{"formula": "InAlSe3", "sg": "C2/m", "xc": "SevenNet-l3i5+D3(BJ) (machine-learned potential)", "formation energy per atom [eV atom⁻¹]": -0.60}
{"formula": "ordered W0.75Mo0.25Si2", "sg": "P4/mmm", "xc": "HSE06", "remark": "doubtful: it includes the strain energy of another functional's geometry", "formation energy per atom [eV atom⁻¹]": -0.42}
{"formula": "MgTaPt2", "sg": "Pmm2", "xc": "PET-OMAD-S (machine-learned potential)", "formation energy per atom [eV atom⁻¹]": -0.72}
{"formula": "Sc4P3Se", "sg": "I4/mmm", "xc": "r2SCAN", "formation energy per atom [eV atom⁻¹]": -1.80}
{"formula": "Fe2B", "sg": "C2/m", "lab value": "Fe2B (I4/mcm): formation enthalpy -0.245 eV/atom", "xc": "SevenNet-0 (machine-learned potential)", "formation energy per atom [eV atom⁻¹]": -0.34}
{"formula": "Mo2RhAl9", "sg": "P312", "xc": "PET-MAD-S 1.6 (machine-learned potential)", "formation energy per atom [eV atom⁻¹]": -0.31}
{"formula": "Mg2CoZn3", "sg": "R-3m", "xc": "PET-OMat-S (machine-learned potential)", "formation energy per atom [eV atom⁻¹]": -0.15}
{"formula": "HfTi2S2Se4", "sg": "P3m1", "xc": "rVV10", "formation energy per atom [eV atom⁻¹]": -1.27}
{"formula": "TiMoPtAl", "sg": "Pmmm", "xc": "r2SCAN", "formation energy per atom [eV atom⁻¹]": -0.69}
{"formula": "Cu3In3SeS5", "sg": "P31m", "xc": "r2SCAN", "formation energy per atom [eV atom⁻¹]": -0.56}
{"formula": "Lu4S", "sg": "R-3m", "xc": "HSE06", "formation energy per atom [eV atom⁻¹]": -0.78}
{"formula": "ordered GeS0.5Se1.5", "sg": "Pm", "xc": "rev-vdW-DF2", "remark": "doubtful: it includes the strain energy of another functional's geometry", "formation energy per atom [eV atom⁻¹]": -0.15}
{"formula": "ScHfP2", "sg": "P4/mmm", "xc": "r²SCAN+SOC", "formation energy per atom [eV atom⁻¹]": -1.57}
{"formula": "ZrTaMo2", "sg": "Fm-3m", "xc": "PET-OMAD-S (machine-learned potential)", "formation energy per atom [eV atom⁻¹]": -0.03}
{"formula": "Ta3MoGe2C2", "sg": "P3m1", "xc": "LDA", "formation energy per atom [eV atom⁻¹]": -0.47}
{"formula": "ZrZn2", "sg": "P-62m", "lab value": "ZrZn2 (Fd-3m): formation enthalpy -148 kJ/mol, or -0.512 eV/atom (298 K)", "xc": "r²SCAN+SOC", "formation energy per atom [eV atom⁻¹]": -0.32}